First-principles data

* freestanding Hf0.5Zr0.5O2 membrane with (001) faces and 6 cation layers, derived from the polar oIII polymorph (Pca2_1), polar axis c, Hf and Zr in alternate planes, with 2 × (O replaced by NH) on each face per 26 Å² cell, faces named by its polarization as cut: PBEsol on r2SCAN+rVV10 geometries (remark: not checked against measurements; the film left that phase as it relaxed, and what it became depends on the search; rough, as the bare film leaves this phase) reaction energy ΔE per replacement of O with NH on the pristine film, consuming NH3 and releasing H2O (negative if favourable) 0.945 eV